Simulation summary

compound, symmetry, functional, remark, result
AuTe₂Y₆, "P6̄2m, no. 189", r2SCAN+rVV10, -, Te-site Vzz -8.73 ×10²¹ V/m²; electric field gradient asymmetry η at the tellurium nucleus 0.00
Sc₂Zr, "Cmcm, no. 63", DFT-r2SCAN, -, cell volume per atom 24.2 Å3/atom
TiVMo3, Cmcm, DFT-r2SCAN, -, E_f -0.11 eV atom⁻¹
C₁₇H₁₂O₃S, "P2₁, no. 4", r2SCAN+rVV10, -, avg. Bader charge (C) 0.12 e; avg. Bader charge (H) 0.11 e; avg. Bader charge (O) -1.19 e; avg. Bader charge (S) 0.16 e
CoO₃Sr, "C222₁, no. 20", r2SCAN+U, -, CBM effective mass 2.80 mₑ
C₇H₆NNaO₃S₂, "P2₁2₁2₁, no. 19", r2SCAN+rVV10, -, effective mass of electrons in the layer plane 4.5 mₑ; electron effective mass mn* (density of states) 5.8 mₑ; NC (300 K) 3.5e+20 cm^-3; energy distance from the lowest conduction band to the next 0.00 eV; hole effective mass 16 mₑ; effective mass of holes within the layers 11 mₑ
In₃Pt₄Sr₂Zn, "P4̄m2, no. 115", DFT-r2SCAN, -, NN Pt–In separation 2.63 Å; NN Pt–Zn separation 2.64 Å; NN Sr–Pt separation 3.44 Å
AlCo₄Ge₃La₂, "P4̄m2, no. 115", DFT-r2SCAN, -, cell volume per atom 17.3 Å3/atom
Bi₂MgO₆V, "P2₁/c, no. 14", r2SCAN+U, -, absolute value of eQV_zz/h at the magnesium nucleus 6.69 MHz; highest Mg NQR frequency 1.94 MHz; V-site Vzz -1.60 ×10²¹ V/m²; electric field gradient asymmetry η at the vanadium nucleus 0.93; absolute value of eQV_zz/h at the vanadium nucleus 2.01 MHz; highest V NQR frequency 0.391 MHz
Ca₂P₂S₆, "C2/m, no. 12", r2SCAN+rVV10 shifted to the HSE06 gap, -, direct absorption edge (α = 1 μm⁻¹) 3.92 eV; calculated offset of the absorption onset above the band gap 0.28 eV; direct absorption edge (α = 10 μm⁻¹) 4.70 eV; 589 nm absorption coefficient due to k-conserving transitions 0.00 per μm; theoretical maximum power conversion efficiency of a 0.5 μm thick solar cell from direct absorption 0.3 %
AuLaZn₂, "Cmcm, no. 63", DFT-r2SCAN, -, bulk modulus B0 82 GPa
C₁₄H₂₄Cl₁₂MnN₈Nb₆, "Fm3̄m, no. 225", r2SCAN+rVV10, -, distance to the convex hull 258 meV per atom; cohesive energy 4.53 eV atom⁻¹; calculated density 2.46 g cm⁻³
Bi12CoO20, I23, r2SCAN+U, -, cell volume per atom 16.0 Å3/atom
SrErCuTe3, Cmcm, DFT-HSE06, 4f levels left out, calculated energy gap 1.21 eV
Ca5Ga2Sn5, C2/m, DFT-r2SCAN, -, N(EF) with SOC 0.43 per eV per atom
CoPd₆V₂, "Fmmm, no. 69", DFT-r2SCAN, -, saturation magnetization 0.14 T; DOS spin polarization at EF 57 %
C₁₅H₁₅F₂N₃O₄S, "P1̄, no. 2", r2SCAN+rVV10, -, electron effective mass mn* (density of states) 12 mₑ; NC (300 K) 1.1e+21 cm^-3; energy distance from the lowest conduction band to the next 0.00 eV; hole effective mass 9.9 mₑ; density of states effective mass of holes 7.5 mₑ; effective density of states for holes at T = 300 K 5.2e+20 cm^-3
FeO₈RuSr₄, "Cmmm, no. 65", r2SCAN+U shifted to the HSE06 gap, -, calculated offset of the absorption onset above the band gap 0.09 eV; direct absorption edge (α = 10 μm⁻¹) 2.62 eV; 589 nm absorption coefficient due to k-conserving transitions 0.58 per μm; theoretical maximum power conversion efficiency of a 0.5 μm thick solar cell from direct absorption 17.0 %
Br₃Cl₃Li₈O, "R3̄m, no. 166", DFT-r2SCAN, -, ab-plane effective electron mass 0.52 mₑ; effective mass of electrons along the crystallographic c axis 0.60 mₑ
Cl₆Li₂Re, "R3̄, no. 148", r2SCAN+rVV10, -, avg. Bader charge (Li) 0.91 e; avg. Bader charge (Re) 1.82 e; avg. Bader charge (Cl) -0.61 e
Hf₃Sn, "Pm3̄m, no. 221", DFT-r2SCAN, -, absorption cross section per unit volume of a small sphere in water from 400 to 700 nm 16 μm²/μm³; absorption cross section per unit volume of a small sphere in water from 700 to 1350 nm 4.4 μm²/μm³
CoFeZn, "I4mm, no. 107", DFT-r2SCAN, -, Fe magnetic moment 2.99 μB; Co magnetic moment 1.84 μB; Zn magnetic moment -0.05 μB
CaS₃Sb, "Pnma, no. 62", DFT-r2SCAN, -, mean Bader basin volume V_Bader of Ca 14.0 Å^3; mean Bader basin volume V_Bader of Sb 17.6 Å^3; mean Bader basin volume V_Bader of S 26.1 Å^3
MgTi₂V, "P4/mmm, no. 123", DFT-r2SCAN, -, reflectivity at 450 nm 54 %; reflectivity at 550 nm 52 %; reflectivity at 633 nm 50 %; reflectivity at 650 nm 50 %